DFT results

Compound  Symmetry  Functional  Remark  Result
barium uranium titanium sulfide (Ba2UTiS6)  C2/m, No. 12  r2SCAN+rVV10  -  plasma frequency 0.75 eV; rms Fermi velocity 1.25 ×10⁵ m/s; resistivity times mean free path 123 ×10⁻¹⁶ Ω m²; lowest plasma frequency 0.63 eV; highest plasma frequency 0.86 eV; resistivity times mean free path along best axis 105 ×10⁻¹⁶ Ω m²
HoMo2SbO9  C2/c, No. 15  r2SCAN shifted to the HSE06 gap  4f levels left out  onset of direct absorption at 1 per μm 4.33 eV; calculated onset above band gap 0.12 eV; onset of direct absorption at 10 per μm 4.56 eV; direct absorption at 589 nm 0.00 per μm; efficiency of an ideal solar cell 0.5 μm thick by direct absorption 0.0 %
yttrium zinc germanide (Y3Zn9Ge2)  Immm, No. 71  DFT (r2SCAN)  -  unscreened plasma energy of free electrons 3.90 eV; least unscreened plasma energy over polarisations 3.34 eV; lowest plasmon 13.89 eV; plasmonic quality −ε1/ε2 at 633 nm 0.04; sunlight absorbed by an opaque piece 38 %; daylight through a 10 nm film 18 %
cesium lead manganese fluoride (Cs2PbMnF6)  Fm-3m, No. 225  r2SCAN+U  -  volume 19.0 Å³/atom
KGaF4  Cmcm  DFT (r2SCAN)  -  electrons per atom (filled shells, K 3p) 6.0; band centre from the valence band top (filled shells, K 3p) -8.85 eV; electrons per atom (filled shells, Ga 4s) 0.4; band centre from the valence band top (filled shells, Ga 4s) -5.01 eV; electrons per atom (filled shells, Ga 4p) 0.6; band centre from the valence band top (filled shells, Ga 4p) -2.90 eV
Au-In-Sn-Bi compound Au2InSnBi  C2/m, No. 12  r2SCAN+rVV10  -  field gradient Vzz (In) -7.62 ×10²¹ V/m²; field gradient's asymmetry (In) 0.15; quadrupole coupling size (In) 142 MHz; highest NQR line (In) 23.7 MHz; field gradient Vzz (Sn) 3.30 ×10²¹ V/m²; field gradient's asymmetry (Sn) 0.51
spinel LiCr2O4  -  r2SCAN+U  -  nearest neighbours (Cr–O) 1.95 Å; nearest neighbours (Li–O) 1.96 Å
Ba6Y2Ga4O15  P2/c  r2SCAN + SOC  -  valence spin splitting 0.00 meV; valence spin splitting coefficient α 0.00 eV Å; conduction spin splitting 0.00 meV; conduction spin splitting coefficient α 0.00 eV Å